Crystal & Space group & System & Functional & E_f [eV] \\
\hline
TaNbC2 & P-6m2 & neutral Nb vacancy, 32-atom cell, from the pure elements & PBEsol & 4.9 \\